Simulation summary

Compound & System & Theory & Remark & Mixing energy relative to isostructural Sn$_{2}$SSe$_{3}$ and Ge$_{2}$SSe$_{3}$ sheets [meV per atom] \\
\hline
SnGeSSe3 & sheet & PET-MAD-S 1.6 (machine-learned potential) & - & 19.58 \\
Sn$_{3}$GeS$_{2}$Se$_{6}$ & free-standing 2D crystal & DFT (r2SCAN) & doubtful: it includes the strain energy of another functional's geometry & 11.53 \\